Computed values

formula	theory	remark	result
single F atom adsorbed on a suspended h-BN monolayer	rev-vdW-DF2	not checked against measurements	neutral defect formation energy referenced to F₂ gas -0.85 eV
Ti-for-Hf substitution in a freestanding 1T-phase HfS₂ monolayer	DFT-HSE06	a lower bound, as the guest's own compounds aren't counted; not checked against measurements	neutral-state formation energy at Hf-rich chemical potentials, with hexagonal close-packed titanium as the Ti source 1.05 eV; neutral-state formation energy at S-rich chemical potentials, with hexagonal close-packed titanium as the Ti source -4.27 eV
H_S point defect in suspended monolayer 2H-WS₂	rev-vdW-DF2	not checked against measurements	ΔHf of the neutral defect from H₂ gas and α-S 2.89 eV
free-standing monolayer 2H-MoTe₂ with N replacing Te next to a vacancy of Te in the opposite Te plane	rev-vdW-DF2	not checked against measurements	uncharged-defect formation energy (μ from N₂ gas and solid Te) 1.96 eV
single molybdenum vacancy in a freestanding 2H-MoS₂ monolayer at a biaxial tensile strain of 4%	r2SCAN+rVV10	not checked against measurements	formation energy of the neutral defect relative to bulk bcc Mo 6.39 eV; formation energy of the neutral defect under Mo-rich conditions 6.39 eV; formation energy of the neutral defect under S-rich conditions 3.76 eV
Nb_Mo point defect in suspended monolayer 2H-MoSe₂	DFT-HSE06	not checked against measurements	neutral formation energy with elemental references body-centred cubic niobium and molybdenum -0.47 eV
free-standing monolayer 2H-WSe₂ with F replacing Se next to a vacancy of Se in the opposite Se plane	rev-vdW-DF2	not checked against measurements	uncharged-defect formation energy (μ from F₂ gas and solid Se) 1.94 eV
extra Mo atom on the Se side of free-standing Janus monolayer MoSSe in the 2H phase	DFT-HSE06	the same atoms are lower as another defect; not checked against measurements	formation energy of the neutral defect relative to bulk bcc Mo 4.81 eV
selenium adatom on free-standing single-layer 1T-PtSe₂	DFT-HSE06	depends on the cell's size; a hybrid suits the metal reservoir poorly; not checked against measurements	charge-neutral formation energy relative to the elemental solid of Se 0.72 eV; formation energy of the neutral defect under Pt-rich conditions 1.50 eV; formation energy of the neutral defect under Se-rich conditions 0.72 eV
Be on Sn's site in free-standing monolayer 1T-SnS2	DFT-HSE06	not checked against measurements	formation energy when neutral (from hcp Be and α-Sn) 0.94 eV
an adatom of In on free-standing monolayer phosphorene	r2SCAN+rVV10	depends on the cell's size; a carrier spreads over the cell; not checked against measurements	charge-neutral formation energy relative to the elemental solid of In 0.83 eV
free-standing InSe monolayer with an Ti adatom	r2SCAN+rVV10	not checked against measurements	ΔHf for q = 0 with hcp Ti as the reservoir 1.84 eV
titanium adatom on free-standing single-layer 1T-ZrS₂	DFT-HSE06	not checked against measurements	ΔHf for q = 0 with hcp Ti as the reservoir 0.10 eV